Computed values

When MgTiPd2Bi2 (I-42d) is calculated with r²SCAN, the electric field gradient (EFG) V_zz at magnesium nuclei is 0.103 ×10²¹ V/m², the asymmetry parameter of the electric field gradient at Mg is 0.00, the magnitude of the Mg quadrupole coupling constant is 0.498 MHz, the frequency of the uppermost Mg NQR line is 0.149 MHz, the electric field gradient (EFG) V_zz at titanium nuclei is -0.42 ×10²¹ V/m² and the asymmetry parameter of the electric field gradient at Ti is 0.00.